Calculated properties

Q: What does DFT-LDA give for Ba2Sr6Ca in C2/m?
A: The N(E) within ~0.2 eV of E_F is 1.332 states/eV per atom.

Task: estimate the r2SCAN+SOC result for the GaPdLa2 (110) surface in P4/mmm (10.3 Å film) (remark: doubtful).
Answer: N(E) within ~0.2 eV of E_F 0.701 states/eV per atom

Q: What does r2SCAN+rVV10 give for Sc3Te2Se2 in C2/m?
A: The N(E) within ~0.2 eV of E_F is 0.329 states/eV per atom.

Q: What does DFT (PBEsol) give for the ordered LaP0.2As0.8 (010) surface in Immm (6.1 Å film)?
A: The N(E) within ~0.2 eV of E_F is 0.073 states/eV per atom.

Q: What does HSE06 hybrid DFT give for a slab model of the (11-20) surface of InAuSc (about 9 Å thick)?
A: The N(E) within ~0.2 eV of E_F is 0.614 states/eV per atom.

Q: What does DFT (PBEsol) give for Sr2Sb2Te in I4/mmm (remark: doubtful)?
A: The N(E) within ~0.2 eV of E_F is 0.129 states/eV per atom.

Task: estimate the vdW-DF-C09 result for the Ta2Ti (110) surface in I4/mmm (11.6 Å film).
Answer: N(E) within ~0.2 eV of E_F 1.610 states/eV per atom

Task: estimate the DFT (PBEsol) result for the AgAu4Pt (010) surface in Cmc2_1 (22.1 Å film).
Answer: N(E) within ~0.2 eV of E_F 0.366 states/eV per atom

Task: estimate the vdW-DF3-opt1 result for the (010) surface of Pt2B in Pnnm (8.4 Å film) (remark: doubtful).
Answer: N(E) within ~0.2 eV of E_F 0.311 states/eV per atom

Task: estimate the r2SCAN meta-GGA result for the AgSr4 (001) surface in I4/m (6.0 Å film) (remark: doubtful).
Answer: N(E) within ~0.2 eV of E_F 1.111 states/eV per atom

Task: estimate the HSE06 hybrid DFT result for SrLa4Pt4 in I4/m.
Answer: N(E) within ~0.2 eV of E_F 0.530 states/eV per atom

Task: estimate the HSE06 hybrid DFT result for GaCuZr in P-6m2.
Answer: N(E) within ~0.2 eV of E_F 0.205 states/eV per atom